We ran HSE06 on Co5PtCu in I4mm and found that its magnetic moment is 1.42 μB/atom.
We ran PBEsol on Al4BaS7 in C2/c, no. 15 and found that its calculated smallest direct gap is 2.681 eV.
We ran r2SCAN on Ga2PbSe2Te2 in Cccm, no. 66 and found that its hole mass (harmonic mean over directions) is 0.497 m_e.
We ran CAM-B3LYP on C6H16ClN in P31c, no. 159 (P = 2 GPa) and found that its calculated smallest direct gap is 10.93 eV.
When GaCo2Ge in Fm-3m, no. 225 (+2.25% strain applied along the [111] axis) is calculated with PBEsol, the lattice constant a is 5.729 Å, the density is 9.196 g/cm³, the mean distance to the nearest neighbour is 2.463 Å, the shortest distance from Co to its first shell of neighbours is 2.462 Å, the longest distance from Co to its first shell of neighbours is 2.538 Å and the mean transverse strain is -0.794 %.
We ran HSE06+D3(BJ) on CdB2C8N8 in P-3m1, no. 164 and found that its calculated band gap is 7.32 eV.
When Na2H16SO12 in P-1 (+1.5% biaxial strain in the (001) plane) is calculated with DD-RSH-CAM, the calculated band gap is 10.63 eV.
When Ru4ZrHf3 in C2/m, no. 12 is calculated with PBEsol, the density of states within about 0.4 eV of the Fermi level is 0.305 states/eV per atom, the highest zone-centre vibration of the computed cell is 226.4 cm⁻¹ and the energy relative to the Pmmm order is 0.032 meV/atom.
We ran HSE06 on PbPd2Sc in Fm-3m, no. 225 and found that its calculated band gap is 0.00 eV.
When In4NPSb2 in R3m, no. 160 (+1.5% isotropic strain within the (0001) plane) is calculated with LDA, the density of states within about 0.2 eV of the Fermi level is 0.138 states/eV per atom, the energy relative to the unstrained cell is 3.449 meV/atom and the mean in-plane stress, positive in tension is 1.398 GPa.
When Al2CuAgSe4 in Pmm2, no. 25 is calculated with r2SCAN+D4, the volume is 22.7 Å³/atom.
When an atomically thin sheet of GST124 (εxx = +2%, other strain components zero, x ∥ shortest lattice vector) is calculated with LDA (remark: doubtful: the gap is so narrow that the bands may be inverted), the hole mass (harmonic mean over directions) is 0.226 m_e.
We ran HSE06 on Pb2TiLiO6 in R3, no. 146 (-3% strain applied along the [1-100] axis) and found that its density of states within about 0.2 eV of the Fermi level is 0.185 states/eV per atom.
When AgAu8 in I4/mmm, no. 139 (+1% strain applied along the [110] axis) is calculated with LDA (remark: doubtful), the density of states within about 0.2 eV of the Fermi level is 0.249 states/eV per atom.
When rhombohedral boron nitride (P = 3 GPa) is calculated with LDA (remark: doubtful), the hole mass (harmonic mean over directions) is 0.879 m_e.
We ran PET-OMat-S (machine-learned potential) on Ta8Ge in I4/mmm, no. 139 and found that its formation energy is -0.06 eV/atom.